Calculated properties

- Ca₂ZrPbO₆ [No. 123]: PBE lowest zone-center optical phonon frequency (negative if imaginary) -239.3 cm^-1
- Ti₃AlN [No. 221]: LDA lowest zone-center optical phonon frequency (negative if imaginary) 119.2 cm^-1
- GeSiO₄ [No. 65], +2.4% uniaxial strain along [100], other dimensions held: r²SCAN lowest zone-center optical phonon frequency (negative if imaginary) 204.9 cm^-1, ε_∞ (isotropic average) 3.647
- MoSe2, sheet, +1.2% uniaxial strain in its plane, at right angles to a shortest lattice vector: LDA lowest zone-center optical phonon frequency (negative if imaginary) 169.9 cm^-1
- ZrSiC₂ [No. 186]: PBE lowest zone-center optical phonon frequency (negative if imaginary) 15.27 cm^-1
- C [No. 166], +1% biaxial strain in the (0001) plane: LDA lowest zone-center optical phonon frequency (negative if imaginary) 17.89 cm^-1
- fluorite-type PtGa2 [Fm-3m]: LDA lowest zone-center optical phonon frequency (negative if imaginary) 171.7 cm^-1
- Ir₂GaSb [No. 187]: PET-MAD-S 1.6 (machine-learned potential) lowest zone-center optical phonon frequency (negative if imaginary) 77.28 cm^-1
- NiB [No. 194]: r²SCAN lowest zone-center optical phonon frequency (negative if imaginary) 202.3 cm^-1
- CdHgSTe [No. 160], at 1.5 GPa: PBEsol+D3 lowest zone-center optical phonon frequency (negative if imaginary) 17.71 cm^-1
- rhombohedral Sb: PBEsol lowest zone-center optical phonon frequency (negative if imaginary) 88.43 cm^-1
- In₃P₂As [No. 21]: PET-MAD-S 1.6 (machine-learned potential) lowest zone-center optical phonon frequency (negative if imaginary) 57.33 cm^-1
- BaAg₅ [No. 191], on the lattice of BaSn5: PBE lowest zone-center optical phonon frequency (negative if imaginary) -45.85 cm^-1
- HfTa₃C₄ [No. 221], at 5 GPa: PBE lowest zone-center optical phonon frequency (negative if imaginary) 151.2 cm^-1
- BiSbSe₃, two-dimensional (2D) nanosheet: PBEsol lowest zone-center optical phonon frequency (negative if imaginary) 45.36 cm^-1
- MoTa₃Co₈ [No. 156]: EAM (force field) lowest zone-center optical phonon frequency (negative if imaginary) 51.45 cm^-1